Calculated properties

| Crystal | Symmetry | System | Method | Result |
|---|---|---|---|---|
| Au3Mg2Y3Zn | Amm2, no. 38 | (010)-oriented surface, 13.0 Å film | PBEsol | work function Φ 3.43 eV |
| Y3Sc2InN6 | C2 | Sr substituting for Y (site 1 of 3), 1 in 9 | BEEF-vdW | substitutional energy 3.71 eV |